According to DFT (r2SCAN), SrPtZn4 in P-6m2 has a mean Bader charge (Sr) of 1.35 e, a mean Bader charge (Pt) of -1.27 e and a mean Bader charge (Zn) of -0.02 e.
At the DFT (r2SCAN) level, YPdPtIn in P-6m2 shows a unscreened plasma energy of free electrons of 4.77 eV, a least unscreened plasma energy over polarisations of 3.86 eV, a lowest plasmon of 12.15 eV, a plasmonic quality −ε1/ε2 at 633 nm of 0.43, a sunlight absorbed by an opaque piece of 38 % and a daylight through a 10 nm film of 41 %.
At the hybrid DFT (HSE06) level, CeU2Se6 in C2/m shows a calculated band gap of 0.00 eV.
According to r2SCAN+U, Sr2NbMoO6 in P21/c has an energy of formation of -3.03 eV/atom.
According to DFT (r2SCAN), Ni8Rh6Pt in P-1 has a resistivity times mean free path along worst axis of 11.1 ×10⁻¹⁶ Ω m² and a spin polarisation of current of -22 %.
At the DFT (r2SCAN) level, the 193Ir Mössbauer spectrum of FeCoIr in I4mm shows an isomer shift against Ir metal (Ir) of 0.09 mm/s.
According to DFT (r2SCAN), MgZnPtO4 in Imma has an elastic constant (C44) of 77.2 GPa, an elastic constant (C55) of 62.4 GPa and an elastic constant (C66) of 52.4 GPa.
According to DFT (r2SCAN), NaPuBe2H8 in P-3 has an interband ε2 (3 eV) of 0.37 and an interband ε2 (5 eV) of 3.2.
According to DFT (r2SCAN), V2Rh5Pt5 in C2/m has a mean Bader charge (V) of 1.39 e, a mean Bader charge (Rh) of -0.07 e and a mean Bader charge (Pt) of -0.49 e.
At the DFT (r2SCAN) level, Sc12Co6Pt in Im-3 shows an electrons per atom (filled shells, Sc 3d) of 1.9, a band centre from the Fermi level (filled shells, Sc 3d) of -1.52 eV, an electrons per atom (filled shells, Co 3d) of 8.0, a band centre from the Fermi level (filled shells, Co 3d) of -1.93 eV, an electrons per atom (filled shells, Pt 5d) of 9.1 and a band centre from the Fermi level (filled shells, Pt 5d) of -3.26 eV.
At the DFT (r2SCAN) level, Ce2AuP3 in Pnma shows a plasma frequency of 0.93 eV, a rms Fermi velocity of 1.56 ×10⁵ m/s, a resistivity times mean free path of 110 ×10⁻¹⁶ Ω m², a lowest plasma frequency of 0.91 eV, a highest plasma frequency of 0.96 eV and a resistivity times mean free path along best axis of 90.7 ×10⁻¹⁶ Ω m².
At the r2SCAN+rVV10 level, RbAgPbCl4 in P21/m shows a field gradient Vzz (Rb) of -1.60 ×10²¹ V/m², a field gradient's asymmetry (Rb) of 0.10, a quadrupole coupling size (Rb) of 5.17 MHz, a highest NQR line (Rb) of 2.59 MHz, a field gradient Vzz (Ag) of -10.2 ×10²¹ V/m² and a field gradient's asymmetry (Ag) of 0.10.
At the DFT (r2SCAN) level, pyrite-type PdF2 shows a gap slope with pressure of -6.4 meV/GPa, a calculated gap slope with log volume of 0.74 eV, a calculated least direct gap slope with log volume of 0.42 eV, a log moment slope with log volume of 0.18 and a hydrostatic bulk modulus of 116 GPa.
According to r2SCAN+U+rVV10, MoICl3 in Cc has a states at the Fermi level of 0.13 per eV per atom.
According to r2SCAN+rVV10 shifted to the HSE06 gap, CsTl4Br5 in Immm has a refractive index at long wavelengths of 2.06, an electronic permittivity of 4.26, a refractive index at 589 nm of 2.16, a birefringence at long wavelengths of 0.015, a birefringence at 589 nm of 0.013 and a Abbe number of 14.
At the DFT (r2SCAN) level, Sr2PdAu3Ga4 in P-4m2 shows a bulk modulus of 79 GPa.